According to SevenNet-0 (machine-learned potential), GeGa2Te4 (space group I-4m2) has a formation energy from the elements of -0.10 eV per atom.
At the PET-OMat-S (machine-learned potential) level, intermetallic PtNi3 (space group Pmmm) (+1.6% uniaxial strain along [010]) shows a volume per atom of 12.2 A^3/atom.
At the GLLB-SC level, TeSe5 (space group P1) (-3% uniaxial strain along [001]) shows a calculated band-gap energy of 0.81 eV.
At the LDA level, L12 Pd3Fe shows a N(E) within ~0.2 eV of EF of 1.012 states/eV per atom, an average vF of 2.528 10⁵ m/s, a near-EF spin polarization of -50.60 % and a largest local spin magnetic moment μ_spin of 3.169 μB. As measured, it has an ordered moment of 3.1 μB (Cu3Au type, for Fe, atomically ordered, neutron diffraction).
According to GGA-PBE, intermetallic MnPtNi (space group P3m1) (remark: not the ground state) has a calculated band-gap energy of 0.00 eV.
At the PET-OMat-S (machine-learned potential) level, intermetallic ScTaPd6 (space group P4/mmm) shows a stiffness matrix element C44 of 101.7 GPa.
At the PBE+D3(BJ)-ATM level, In2GaAlSe6 (space group P-6m2) shows a G_VRH of 19.12 GPa, a Young's modulus E in the Hill approximation of 51.98 GPa, a stiffness matrix element C11 of 83.73 GPa, a stiffness matrix element C12 of 66.90 GPa, a stiffness matrix element C13 of 34.16 GPa and a stiffness matrix element C33 of 117.3 GPa.
According to LDA, PbTi2SiO8 (space group P3m1) (at 4 GPa) has a volume per atom of 22.4 A^3/atom.
At the GGA-PBEsol level, CsCl-type LiAu (space group Pm-3m) (remark: doubtful) shows an average vF of 9.332 10⁵ m/s.
At the HSE06@PBE level, the cadmium mercury sulfide Cd2HgS3 (space group Imm2) shows a calculated band-gap energy of 1.34 eV.
According to SevenNet-l3i5+D3(BJ) (machine-learned potential), YAlN2 (space group P-6m2) has a volume per atom of 13.9 A^3/atom.
According to GGA-PBE, the hafnium ruthenium nickel silicide HfRuNiSi2 (space group I-4m2) has a volume per atom of 14.5 A^3/atom.